First-principles data

[DFT-PBEsol] LaAu₉Zn₃ in P1̄, triclinic, neutral Au self-interstitial (Auᵢ), 26-atom supercell, referenced to the pure elements: E_form = 1.65 eV
[DFT-HSE06] Sr2Pt4Zn3In in P-4m2, neutral In-on-Sr antisite, 30-atom cell: density of states N(E) averaged over approximately E_F ± 0.4 eV = 0.287 states/eV per atom
[optB86b-vdW] CeS₂ (cerium disulfide) in P4/nmm, tetragonal, I atom occupying a S lattice site (I_{S}) (8-fold site), 1 of 16 replaced (remark: doubtful: the cells may be in different spin or electronic states, so their differences needn't come from the stated change): net μ_spin per cell = 2.412 Bohr magnetons
[r2SCAN+D3(BJ)] Y₃Sc₂Al₃O₁₂ (yttrium scandium aluminum garnet) in Ia3̄d, cubic, neutral Sc-on-Y antisite defect (Sc_{Y}), 80-atom supercell, referenced to the pure elements: E_form = 1.05 eV
[PBEsol+SOC] delta-AuSn in P63/mmc: density of states N(E) averaged over approximately E_F ± 0.4 eV = 0.351 states/eV per atom
[DFT-PBEsol] ZrFe₆Ge₆ in P6/mmm, hexagonal, (101̄1) facet, 7.6-Å-thick slab (remark: not the ground state): E_vac − E_F = 4.64 eV
[r2SCAN+SOC] Sc₂CoNiGa₁₀ in P4/mmm, tetragonal, neutral interstitial C atom (Cᵢ), supercell size: 28 atoms: density of states N(E) averaged over approximately E_F ± 0.4 eV = 0.312 states/eV per atom
[DFT (LDA)] V₄Cr₅ in I4/mmm, tetragonal, (110) facet, 18.3-Å-thick slab (remark: doubtful: it includes the strain energy of another functional's geometry): E_surf = 3.31 J m-2
[DFT-r2SCAN] SrRh₂P₂ in P3₂21, trigonal, Fe atom occupying a Rh lattice site (Fe_{Rh}) (site 2 of 2), 1 of 12 replaced: substitution energy = 1.37 eV
[DFT-HSE06] Zr3RuO in Cmcm: calculated electronic band gap = 0.00 eV
[DFT-HSE06] CdAc₂O₄ in Fmmm, orthorhombic: calculated electronic band gap = 2.08 eV
[DFT-HSE06] Ba2HfFeO6 in Fm-3m, neutral Ba vacancy, 30-atom cell, from the pure elements (remark: doubtful: it includes the strain energy of another functional's geometry): E_form = 9.35 eV
[DFT-HSE06] Fe4PtNi in Pmmm, (110) surface, 6.2 Å film: E_vac − E_F = 4.72 eV
[HSE06+D3(BJ)] Hf₃NbS₈ in P3̄m1, trigonal, neutral Nb self-interstitial (Nbᵢ), 36-atom supercell, referenced to the pure elements (remark: doubtful: it includes the strain energy of another functional's geometry): E_form = -2.35 eV
[DFT-HSE06] ordered Cd₀.₅Zn₀.₅S in I4̄2d, tetragonal, (110) facet, 6.0-Å-thick slab: conduction band minimum below the vacuum level = 3.50 eV
[DFT-HSE06] SnZrCl₆ in R3̄, rhombohedral, Sb atom occupying a Sn lattice site (Sb_{Sn}), 1 of 4 replaced (remark: doubtful: it includes the strain energy of another functional's geometry): substitution energy = 2.46 eV